As measured, Ca2Fe2O5 (Pnma) has a density of 3.98 g/cm³. According to r²SCAN+U+rVV10, Ca₂Fe₂O₅ (space group Pmc2₁) has a crystallographic density Dx of 3.99 g/cm³. According to r²SCAN+D4, BiI₄Li₃Se (space group P3̄m1) has a calculated direct band gap of 1.12 eV. According to r2SCAN, AsPtU (space group P6₃mc) has a magnetic moment per atom of 0.99 Bohr magnetons per atom. According to r2SCAN, Br₂GdO₄Re (space group I4̄m2) has a maximum local moment m_max of 6.91 Bohr magnetons, a magnetic polarization J of 0.00 T and an E(lowest non-FM order) − E(FM) of -1 meV per magnetic atom. At the HSE06 level, HfIKO₆ (space group P4/nmm) shows a calculated Eg of 3.72 eV. According to r2SCAN, CaGe (space group Cmcm) has a shear modulus G of 38 GPa and an E-modulus of 91 GPa. According to HSE06, layered LiMoO₂ (space group R3̄m) has an average volume per atom of 8.8 Å^3/atom. According to r2SCAN, Be₈Si₄Te₃Zr₉ (space group P6̄2m) has a shear modulus G of 102 GPa and an E-modulus of 241 GPa.